Computed values

We ran r2SCAN meta-GGA on CaPd4Si2 in P4_2/mnm and found that its Fermi velocity v_F (rms) is 0.50 ×10⁶ m/s, its logarithmic average phonon frequency ω_log is 17 meV, its ħω̄_2 is 23 meV, its λ⟨(ħω)²⟩ is 200 meV², its energy below which phonons contribute 50% of the EPC constant λ is 17 meV and its ħω_max is 43 meV.
We ran r2SCAN meta-GGA on Ba2Y2CuPtO8 in Pnma and found that its rms vibrational amplitude of barium along a single axis at T = 298 K is 0.083 Å, its rms vibrational amplitude of yttrium along a single axis at T = 298 K is 0.062 Å, its rms vibrational amplitude of copper along a single axis at T = 298 K is 0.069 Å, its rms vibrational amplitude of platinum along a single axis at T = 298 K is 0.054 Å and its rms vibrational amplitude of oxygen along a single axis at T = 298 K is 0.086 Å.